At the derived from AMSET without the carriers' screening of phonons (r2SCAN's bands fitted to HSE06's, with spin-orbit coupling), and from the phonons' Boltzmann equation (r2SCAN+rVV10) level, AgZn2InTe4 (space group I-42m, no. 121) shows a ZT_max (p-type, T = 300 K, calculated κ_ph) of 0.074.